First-principles data

r²SCAN predicts that barium calcium tungsten oxide in No. 12 has an ε(0) of 26.

AM05 gives Ca2SiGeO6 in No. 225 an ε(0) of 30.